LDA gives a substitutional Pb impurity at the Ag site ($\mathrm{Pb_{Ag}}$) (5-fold site) in Cr$_2$Ag$_2$O$_7$ [P-1] (substitution level 1/8) a net spin moment of the cell of 1 μB and a largest spin moment on one atom of 0.580 μB.
r2SCAN+D3(BJ) gives a neutral vacant O site ($\mathrm{Va_{O}}$) (next to 2 Sb and 1 V) in SbVO$_4$ [I4$_1$md] (24-atom host supercell) a net spin moment of the cell of 6.001 μB and a largest spin moment on one atom of 1.563 μB.
PBEsol gives a neutral vacant In site ($\mathrm{Va_{In}}$) (site 1 of 2) in Al$_3$Ga$_2$In$_2$Sb$_7$ [P1] (28-atom host supercell) (remark: doubtful) a net spin moment of the cell of 0.221 μB and a largest spin moment on one atom of 0.041 μB.
PBEsol gives a neutral vacant As site ($\mathrm{Va_{As}}$) in a sheet of SiAsS (36-atom host supercell) (remark: doubtful: the moment doesn't fit the electron count, so bands are partly filled on this k-mesh) a net spin moment of the cell of 0.500 μB and a largest spin moment on one atom of 0.036 μB.
MS0 predicts that a neutral interstitial H atom ($\mathrm{H_{i}}$) in HfI$_4$ [P-1] (30-atom host supercell) has a net spin moment of the cell of 1 μB and a largest spin moment on one atom of 0.286 μB.
DD-r2SCANH gives a substitutional Sb impurity at the Sn site ($\mathrm{Sb_{Sn}}$) in SnTl$_2$MgTe$_4$ [I-42m] (substitution level 1/4) a net spin moment of the cell of 1 μB and a largest spin moment on one atom of 0.153 μB.
PBEsol predicts that a neutral vacant F site ($\mathrm{Va_{F}}$) in GaNiTlF$_6$ [P312] (27-atom host supercell) has a net spin moment of the cell of 5 μB and a largest spin moment on one atom of 1.667 μB.
r2SCAN+D3(BJ)-ATM predicts that a neutral vacant Al site ($\mathrm{Va_{Al}}$) (site 1 of 3) in Al$_6$GaYN$_8$ [P-42m] (32-atom host supercell) (remark: doubtful: the cell, or its vacuum, may be too small for this result) has a net spin moment of the cell of 1 μB and a largest spin moment on one atom of 0.356 μB.